## Na2Hg2OsO6 (sodium mercury osmium oxide) (C2/m)
r²SCAN results
mean Bader basin volume (Na): 8.0 Å³
mean Bader basin volume (Hg): 27.5 Å³
mean Bader basin volume (Os): 10.4 Å³
mean Bader basin volume (O): 15.5 Å³

## Zn3BeO4 (Pmn21)
r²SCAN results
mean Bader basin volume (Zn): 10.1 Å³
mean Bader basin volume (Be): 1.4 Å³
mean Bader basin volume (O): 12.7 Å³

## Ir4Ga8B (iridium gallium boride) (I41/acd)
r²SCAN results
mean Bader basin volume (Ir): 20.3 Å³
mean Bader basin volume (Ga): 12.9 Å³
mean Bader basin volume (B): 7.3 Å³

## Ti-Ru-Ga compound Ti4Ru5Ga (P4/mmm)
r²SCAN results
mean Bader basin volume (Ti): 9.0 Å³
mean Bader basin volume (Ru): 18.9 Å³
mean Bader basin volume (Ga): 11.6 Å³

## LaIr2SnP (lanthanum iridium tin phosphide) (P4/nmm)
r²SCAN results
mean Bader basin volume (La): 19.5 Å³
mean Bader basin volume (Ir): 20.9 Å³
mean Bader basin volume (Sn): 19.2 Å³
mean Bader basin volume (P): 14.3 Å³

## Ta2V3B2 (tantalum vanadium boride) (C2/m)
r²SCAN results
mean Bader basin volume (Ta): 14.6 Å³
mean Bader basin volume (V): 11.6 Å³
mean Bader basin volume (B): 10.8 Å³

## Bi4MgO8 (bismuth magnesium oxide) (P1)
r²SCAN results
mean Bader basin volume (Bi): 17.8 Å³
mean Bader basin volume (Mg): 5.4 Å³
mean Bader basin volume (O): 15.7 Å³

## VSiF6 (R-3)
r2SCAN+U results
mean Bader basin volume (V): 10.5 Å³
mean Bader basin volume (Si): 2.3 Å³
mean Bader basin volume (F): 13.2 Å³

## Ba6SbPo2I3 (C2/m)
r2SCAN+rVV10 results
mean Bader basin volume (Ba): 31.4 Å³
mean Bader basin volume (Sb): 58.7 Å³
mean Bader basin volume (Po): 58.5 Å³
mean Bader basin volume (I): 54.3 Å³

## C8H8Ag2N6O7S (Cc)
r2SCAN+rVV10 results
mean Bader basin volume (Ag): 20.6 Å³
mean Bader basin volume (C): 9.2 Å³
mean Bader basin volume (O): 15.7 Å³
mean Bader basin volume (N): 10.6 Å³
mean Bader basin volume (H): 4.7 Å³
mean Bader basin volume (S): 23.7 Å³

## Na6VO5Br (F-43m)
r²SCAN results
mean Bader basin volume (Na): 9.6 Å³
mean Bader basin volume (V): 7.6 Å³
mean Bader basin volume (O): 20.9 Å³
mean Bader basin volume (Br): 48.3 Å³

## Cs2BO2(OH) (Pnma)
r²SCAN results
mean Bader basin volume (Cs): 34.8 Å³
mean Bader basin volume (H): 1.6 Å³
mean Bader basin volume (B): 1.9 Å³
mean Bader basin volume (O): 18.2 Å³

## C36 Laves phase TaCo2
r²SCAN results
mean Bader basin volume (Ta): 14.6 Å³
mean Bader basin volume (Co): 12.0 Å³

## Ba-Pt-Ga compound BaPt3Ga5 (Cmcm)
r²SCAN results
mean Bader basin volume (Ba): 26.3 Å³
mean Bader basin volume (Pt): 25.1 Å³
mean Bader basin volume (Ga): 14.7 Å³

## Pt-Ag-Zn compound PtAg2Zn5 (I4/mmm)
r²SCAN results
mean Bader basin volume (Pt): 20.6 Å³
mean Bader basin volume (Ag): 17.3 Å³
mean Bader basin volume (Zn): 12.6 Å³

## La3IrBr3 (lanthanum iridium bromide) (I4132)
r2SCAN+rVV10 results
mean Bader basin volume (La): 23.7 Å³
mean Bader basin volume (Ir): 35.1 Å³
mean Bader basin volume (Br): 38.3 Å³

## CsSrTiF6 (Imma)
r2SCAN+U results
mean Bader basin volume (Cs): 36.7 Å³
mean Bader basin volume (Sr): 17.0 Å³
mean Bader basin volume (Ti): 8.2 Å³
mean Bader basin volume (F): 16.5 Å³

## ZrAtBr2 (Ama2)
r2SCAN+rVV10 results
mean Bader basin volume (Zr): 14.7 Å³
mean Bader basin volume (At): 49.8 Å³
mean Bader basin volume (Br): 36.5 Å³

## Sc-Rh-Pd compound Sc6RhPd5 (Cmmm)
r²SCAN results
mean Bader basin volume (Sc): 10.8 Å³
mean Bader basin volume (Rh): 25.1 Å³
mean Bader basin volume (Pd): 24.4 Å³

## Sc-Zr-Cu compound Sc3ZrCu2 (P4mm)
r²SCAN results
mean Bader basin volume (Sc): 14.7 Å³
mean Bader basin volume (Zr): 23.7 Å³
mean Bader basin volume (Cu): 23.6 Å³

## K2Pu2O7 (potassium plutonium oxide) (P21/m)
r2SCAN+U results
mean Bader basin volume (K): 18.9 Å³
mean Bader basin volume (Pu): 14.3 Å³
mean Bader basin volume (O): 15.6 Å³

## RbIF2 (R-3m)
r²SCAN results
mean Bader basin volume (Rb): 27.7 Å³
mean Bader basin volume (I): 47.7 Å³
mean Bader basin volume (F): 16.9 Å³

## Pb2Cl3F (C2/m)
r2SCAN+rVV10 results
mean Bader basin volume (Pb): 23.2 Å³
mean Bader basin volume (Cl): 32.0 Å³
mean Bader basin volume (F): 15.8 Å³

## Yb-Pd-Tl compound YbPdTl (P-62m)
r²SCAN results
mean Bader basin volume (Yb): 16.8 Å³
mean Bader basin volume (Pd): 24.1 Å³
mean Bader basin volume (Tl): 26.1 Å³

## Y-Ni-Ir-Al compound Y2NiIrAl4 (Amm2)
r²SCAN results
mean Bader basin volume (Y): 15.9 Å³
mean Bader basin volume (Ni): 27.0 Å³
mean Bader basin volume (Ir): 37.0 Å³
mean Bader basin volume (Al): 12.8 Å³

## Nb3Fe5Co3Al (P3m1)
r²SCAN results
mean Bader basin volume (Nb): 14.6 Å³
mean Bader basin volume (Fe): 12.9 Å³
mean Bader basin volume (Co): 12.9 Å³
mean Bader basin volume (Al): 10.2 Å³

## Cr2(PO4)3 (R-3)
r2SCAN+U results
mean Bader basin volume (Cr): 6.5 Å³
mean Bader basin volume (P): 2.7 Å³
mean Bader basin volume (O): 15.1 Å³

## Y6Ge3TeS2 (C2/m)
r2SCAN+rVV10 results
mean Bader basin volume (Y): 16.1 Å³
mean Bader basin volume (Ge): 34.1 Å³
mean Bader basin volume (Te): 37.8 Å³
mean Bader basin volume (S): 30.4 Å³

## Ba2Sr(BO3)2 (R-3m)
r²SCAN results
mean Bader basin volume (Ba): 23.9 Å³
mean Bader basin volume (Sr): 16.8 Å³
mean Bader basin volume (B): 1.7 Å³
mean Bader basin volume (O): 16.2 Å³

## ordered SrAu2In0.5Al1.5 (P-4m2)
r²SCAN results
mean Bader basin volume (Sr): 18.9 Å³
mean Bader basin volume (Au): 32.2 Å³
mean Bader basin volume (In): 21.6 Å³
mean Bader basin volume (Al): 10.9 Å³

## Y6ZnSe3S2 (C2/m)
r²SCAN results
mean Bader basin volume (Y): 16.1 Å³
mean Bader basin volume (Zn): 32.0 Å³
mean Bader basin volume (Se): 31.7 Å³
mean Bader basin volume (S): 28.0 Å³

## Y3AgAl2 (P4/mmm)
r²SCAN results
mean Bader basin volume (Y): 17.6 Å³
mean Bader basin volume (Ag): 28.9 Å³
mean Bader basin volume (Al): 30.1 Å³